{"formula": "bare Al(111)", "case": "O atom (bonded to C and Si; O-C 1.44 Å, O-Si 1.61 Å; one of 2 alike) of intact adsorbed Si(OEt)4, coverage 0.91 per nm²", "xc": "r2SCAN ΔSCF on r2SCAN+rVV10 geometries", "remark": "not checked against measurements", "initial-state part of the O 1s shift (relative to O bonded to C and Si in gaseous Si(OEt)4, after adding the adsorbate-free surface's work function) [eV]": 1.61}
{"formula": "(101)-oriented α-cristobalite SiO2 with a single-silanol surface concentration of 4.9 × 10¹⁴ cm⁻²", "case": "O atom (in C6H15O6Si; bonded to H and O; accepting an H bond from O, donating an H bond to O) of the adsorbed product of the step O-Si(OEt)3* + O3 → O-Si(OEt)2(OCHMe-OOOH)* (earlier: Si(OEt)4 binds at O-H and loses OEt as EtOH), at a coverage of 0.61/nm²", "xc": "r2SCAN ΔSCF on r2SCAN+rVV10 geometries", "remark": "not checked against measurements; the product may have lower forms", "initial-state O 1s CLS vs O bonded to O in O3(g) [eV]": -0.34}